Simulation summary

PtAl2 (Fm-3m), fluorite-type structure, in tension along [210], other stresses relaxed | r²SCAN (remark: past the first instability in r2SCAN) | transverse strain ε_[001] under an applied tensile strain of 10% -3.7 % | transverse strain ε_[001] under an applied tensile strain of 12.5% -4.7 % | transverse strain ε_[001] under an applied tensile strain of 15% -5.5 % | transverse strain ε_[001] under an applied tensile strain of 17.5% -6.1 % | transverse strain ε_[001] under an applied tensile strain of 20% -6.8 % | transverse strain ε_[001] under an applied tensile strain of 22.5% -7.3 %